TlO3Cl(11-20) [#160] (8.9 Å thick) was studied in r²SCAN, where its γ_surf equals 0.18 J m⁻².
Within EAM (force field), the (001) surface of Fe2Pt4Pd3 [C2/m] (15.4 Å film) is found to have a γ_surf of 2.19 J m⁻².
The (010) surface of CsZnAs [C2/m] (4.2 Å film) was studied in PET-OMat-S (machine-learned potential), where its γ_surf equals 0.36 J m⁻².
Within HSE, WPt3Ni(010) [#15] (13.7 Å thick) (remark: doubtful: it includes the strain energy of another functional's geometry) is found to have a γ_surf of 2.43 J m⁻².
Within r²SCAN, BaSrBiF2(100) [#107] (8.2 Å thick) (remark: doubtful: it includes the strain energy of another functional's geometry) is found to have a γ_surf of 0.67 J m⁻².
Within GGA-PBEsol, CuZnBi(110) [#216] (4.4 Å thick) is found to have a γ_surf of 0.41 J m⁻².
AuBiAs(001) [#198] (9.8 Å thick) was studied in GGA-PBEsol, where its γ_surf equals 0.45 J m⁻².
Au6Cu7(10-11) [#166] (4.2 Å thick) was studied in r²SCAN, where its γ_surf equals 1.23 J m⁻².